DFT results

Formula	System	Theory	Remark	Adsorption energy (negative if bound) [eV]
HfCl4 on the clean rutile SnO2(110) surface	associative (non-dissociative) adsorption at 0.78 nm⁻²	RPA+rSE@PBEsol//r2SCAN+rVV10	not checked against measurements; partly dissociated, with a bond stretched by over 18%; depends on the slab's thickness; at best metastable, as a reacted form is lower in r2SCAN+rVV10	-3.02
GaCl3 on a Si(100)-(2×1) slab whose dimers each hold one OH and one H, with all OH on the same side of the row	associative (non-dissociative) adsorption at 0.85 nm⁻²	ωB97M-V//r2SCAN+rVV10	not checked against measurements; counts from the monomer, though the vapour can be largely dimers	-1.59
Ge(OEt)4 adsorbed on hydroxylated α-Al2O3(0001), with 15.3 bridging OH per nm²	coverage 0.73 per nm², intact	rev-vdW-DF2//r2SCAN+rVV10	not checked against measurements	-1.03
thiophene adsorbed on bare Ge(100), with buckled dimers (p(2×2))	associative (non-dissociative) adsorption at 0.78 nm⁻²	HSE06-D3//r2SCAN+rVV10	the same calculation in r2SCAN+rVV10 missed its lab check	-1.27